Computed values

When NaCo3O6·2H2O [No. 12] is calculated with r2SCAN+U, the net magnetization is 0.00 μB per atom.

When Mg1 Se2 Sr1 [No. 166] is calculated with r2SCANh, the net magnetization is 0.00 μB per atom.

We ran r2SCAN+rVV10 on FeCr(BO3)2 [R32] and found that its net magnetization is 0.00 μB per atom.

When Gd1 Mg2 Yb2 [No. 139] is calculated with PBE, the net magnetization is 0.00 μB per atom.

We ran HSE06 on monoclinic barium magnesium disilicate and found that its net magnetization is 0.00 μB per atom.

When TiNF [Pbcm] is calculated with HSE06, the net magnetization is 0.00 μB per atom.

When Na2ZnSiO4 [Pc] is calculated with HSE06, the net magnetization is 0.00 μB per atom.

We ran r2SCAN on Bi1 Pa2 U1 [No. 123] and found that its net magnetization is 0.00 μB per atom.